DFT results

crystal, system, method, remark, result
W substituting for Ti at the coincidence interface of C54 TiSi₂(001) with Ta-terminated WC-type TaN(0001), "one solute atom per 1.38 nm², matched at 7:19 surface cells, rotated by 4.2°, TaN strained by -1.2% and -1.8%, with a the shortest axis and c the longest", r²SCAN, "not checked against measurements; an idealized interface, with no sites tried inside the TaN; the host has moments that may be an artifact; the conductor would break within itself first", "ΔE_seg (substitutional site in bulk TiSi₂ → TaN fracture surface, < 0 if bound) 2.61 eV"
Si substituting for Ti at the coincidence interface of C54 TiSi2(001) with N-terminated TiN(111), "one antisite atom per 1.38 nm², matched at 7:19 surface cells, rotated by 4.2°, TiN strained by -3.1% and -3.6%, with a the shortest axis and c the longest", r²SCAN, "not checked against measurements; an idealized interface, with no sites tried inside the TiN; may depend strongly on the coverage; the fracture surfaces are metastable; the host has moments that may be an artifact; the conductor would break within itself first", free-surface segregation energy from a substitutional site in bulk TiSi2 (negative if bound) (antisite atom on the TiN fracture surface) -5.53 eV